{"formula": "AlH(CH3)(ads) → AlH(ads) + CH3(ads) on η2-phase CuAl(001), Al/Cu-terminated, Miller indices referred to axes b < c < a", "xc": "harmonic transition-state theory on r2SCAN+rVV10//rev-vdW-DF2", "remark": "the same calculation in rev-vdW-DF2 missed its lab check on barriers; the barrier may be too low, as DFT didn't follow the whole path", "log10 of the forward rate constant in s⁻¹ (200 °C)": 2.9, "log10 of the forward rate constant in s⁻¹ (300 °C)": 4.5, "log10 of the forward rate constant in s⁻¹ (400 °C)": 5.6, "log10 of the backward rate constant in s⁻¹ (300 °C, per site at unit coverages)": 5.8}
{"formula": "reaction Ti(N(CH3)2)3(Cp)* → Ti(N(CH3)2)2(Cp)* + N(CH3)2* on Si-terminated C54-TiSi2(111) precovered with 8.8 Si per nm²", "case": "slab area 1.82 × 10⁻¹⁴ cm² per cell", "xc": "harmonic transition-state theory on optB88-vdW//rev-vdW-DF2", "remark": "the same calculation in rev-vdW-DF2 missed its lab check on clean surfaces' barriers; the surface itself rearranges; the search may have missed a lower arrangement of the layer; may be too fast, as any rise to the separated fragments isn't counted", "log10 of the forward rate constant in s⁻¹ (200 °C)": 7.6, "log10 of the forward rate constant in s⁻¹ (300 °C)": 8.5, "log10 of the forward rate constant in s⁻¹ (400 °C)": 9.1, "log10 of the reaction probability per collision from the gas (300 °C)": 0.0}
{"formula": "decomposition of adsorbed Mo(N(CH3)2)4 into Mo(CH3NCH2)(N(CH3)2)3* plus H* on molybdenum ((321) facet) preloaded with 10.8 NH per square nanometre", "case": "slab area 1.67 × 10⁻¹⁴ cm² per cell", "xc": "harmonic transition-state theory on r2SCAN+rVV10//rev-vdW-DF2", "remark": "the same calculation in rev-vdW-DF2 missed its lab check on clean surfaces' barriers; may be too fast, as any rise to the separated fragments isn't counted", "log10 of the forward rate constant in s⁻¹ (200 °C)": 4.1, "log10 of the forward rate constant in s⁻¹ (300 °C)": 5.4, "log10 of the forward rate constant in s⁻¹ (400 °C)": 6.4, "log10 of the reaction probability per collision from the gas (300 °C, if the layer doesn't block it)": -5.2}
{"formula": "reaction Al(C2H5)(Cp)* → Al(C2H5)* + (Cp)* on Al-terminated D023-ZrAl3(110)", "xc": "harmonic transition-state theory on optB88-vdW//rev-vdW-DF2", "remark": "the same calculation in rev-vdW-DF2 missed its lab check on barriers; no saddle, as the path falls straight to the products", "log10 of the forward rate constant in s⁻¹ (200 °C)": 13.0, "log10 of the forward rate constant in s⁻¹ (300 °C)": 13.1, "log10 of the forward rate constant in s⁻¹ (400 °C)": 13.1, "log10 of the backward rate constant in s⁻¹ (300 °C, per site at unit coverages)": 10.4}
{"formula": "CH3C(CH)(CH3)NH2(a) → CH3C(C)(CH3)NH2(a) + H(a) on the W(110) facet", "xc": "harmonic transition-state theory on r2SCAN+rVV10//rev-vdW-DF2", "remark": "the same calculation in rev-vdW-DF2 missed its lab check on barriers", "log10 of the forward rate constant in s⁻¹ (200 °C)": 11.4, "log10 of the forward rate constant in s⁻¹ (300 °C)": 11.8, "log10 of the forward rate constant in s⁻¹ (400 °C)": 12.0, "log10 of the backward rate constant in s⁻¹ (300 °C, per site at unit coverages)": 3.2}
{"formula": "reaction Ni(Me-amd)2* → Ni(CH3NC(CH3)NCH2)(Me-amd)* + H* on Al/Ni-terminated NiAl(110) precovered with 12.2 Al per nm²", "case": "1.64 nm² cell, Me-amd: N,N'-dimethylacetamidinate", "xc": "harmonic transition-state theory on rev-vdW-DF2", "remark": "this method missed its lab check on clean surfaces' barriers; the surface itself rearranges; an adsorbed state may be short-lived; may be too fast, as any rise to the separated fragments isn't counted", "log10 of the forward rate constant in s⁻¹ (200 °C)": -3.4, "log10 of the forward rate constant in s⁻¹ (300 °C)": -0.5, "log10 of the forward rate constant in s⁻¹ (400 °C)": 1.6}
{"formula": "the reaction CHCCH* → CHC* + CH* on Rh(100)", "xc": "harmonic transition-state theory on optB88-vdW//rev-vdW-DF2", "remark": "the same calculation in rev-vdW-DF2 missed its lab check on barriers", "log10 of the forward rate constant in s⁻¹ (200 °C)": 3.4, "log10 of the forward rate constant in s⁻¹ (300 °C)": 5.1, "log10 of the forward rate constant in s⁻¹ (400 °C)": 6.3, "log10 of the backward rate constant in s⁻¹ (300 °C, per site at unit coverages)": -1.3}
{"formula": "reaction SiCl2F2* → SiCl2F* + F* on Si-terminated ZrSi2(021) (axes c < a < b)", "xc": "harmonic transition-state theory on r2SCAN+rVV10//rev-vdW-DF2", "remark": "the same calculation in rev-vdW-DF2 missed its lab check on barriers; DFT didn't follow the whole path", "log10 of the forward rate constant in s⁻¹ (200 °C)": 5.6, "log10 of the forward rate constant in s⁻¹ (300 °C)": 6.6, "log10 of the forward rate constant in s⁻¹ (400 °C)": 7.3, "log10 of the backward rate constant in s⁻¹ (300 °C, per site at unit coverages)": -1.9, "log10 of the reaction probability per collision from the gas (300 °C)": -7.0}